Simulation summary

an intermetallic Zr4Ag(001) slab (I4/mmm, #139) (10.6 Å film) was studied in DFT-PBEsol, where its D(E) averaged from about 0.2 eV below to about 0.2 eV above EF equals 1.125 states/eV per atom.
An isolated sheet of PbSnS2 (lead tin sulfide) (P2_1/c, #14) (2 layers) was studied in BEEF-vdW, where its E_vac − E_VBM equals 4.58 eV.
A (100)-oriented surface of K2CuNbS4 (potassium copper niobium sulfide) (Fddd, #70) (6.9 Å film) was studied in SG4, where its vacuum work function equals 3.71 eV.
Au on the Pd site in intermetallic Hf4IrPd (P4/mcc, #124) (1 in 4) was studied in TM (remark: doubtful: it includes the strain energy of another functional's geometry), where its energy of substitution equals 0.32 eV.
In on the Mg site in intermetallic MgYNiCu (F-43m, #216) (1 in 8) was studied in DFT-r2SCAN, where its D(E) averaged from about 0.4 eV below to about 0.4 eV above EF equals 0.645 states/eV per atom.
Si substituting for N (site 2 of 5) in Sc7InN8 (Pmmm) (1 in 16) was studied in DFT-PBEsol (remark: doubtful), where its cell spin magnetic moment equals 0.376 Bohr magnetons and its largest local magnetic moment (spin contribution) equals 0.097 Bohr magnetons.
Within DFT-PBEsol, a paramontroseite VO2(100) slab (18.5 Å film) is found to have a surface energy per unit area of 0.47 J/m^2.
a Pb2SO4F2(001) slab (C2/c, #15) (12.3 Å film) was studied in DFT-HSE06, where its E_vac − E_VBM equals 6.68 eV.
Within SevenNet-0 (machine-learned potential), In on the Ir site in intermetallic IrCo3Ag3Cu (P-4m2, #115) (1 in 4) is found to have an energy of substitution of -1.31 eV.
an intermetallic NiCu2Al(11-20) slab (R3m, #160) (6.5 Å film) was studied in HISS (remark: doubtful: it includes the strain energy of another functional's geometry), where its surface energy per unit area equals 1.55 J/m^2.
Zn on the Al site in intermetallic Pd2Al (Pnma, #62) (1 in 8) was studied in DFT-PBEsol, where its unit-cell edge length a equals 5.379 Å, its cell length b equals 4.065 Å, its c-axis length equals 7.753 Å, its average bond length at the dopant site (10 nearest neighbors) equals 2.658 Å and its relative change in volume per atom equals -0.086 %.
Ba2SO (Pnnm) was studied in DFT-PBEsol, where its volume per atom equals 26.3 A^3/atom.